ωB97M-V//PBE0-D3(BJ) gives the gas-phase reaction FeCp(SiH3)(CO)2 → FeCp(SiH3)(CO) + CO (remark: this method missed its lab check; unsure, as CCSD(T) disagrees; a ground state's spin is unsure) an enthalpy of bond dissociation at 298 K of 164.0 kJ/mol, a reaction Gibbs energy, ΔrG, at T = 298 K and p = 1 bar of 107 kJ/mol, a reaction Gibbs energy, ΔrG, at T = 500 K and p = 1 bar of 69 kJ/mol and a reaction Gibbs energy, ΔrG, at T = 700 K and p = 1 bar of 32 kJ/mol.

HSE06 predicts that Cl on O's site in amorphous In-Ga oxide (In:Ga = 3:1) (at an O site originally bonded to Ga at 1.97 Å, In at 2.12 Å, In at 2.19 Å, In at 2.32 Å) (remark: a learned potential made the glass; not checked against measurements; one site in one model; includes a lasting rearrangement of the glass) has a (1+/1-) thermodynamic transition level below the conduction band edge of -0.82 eV.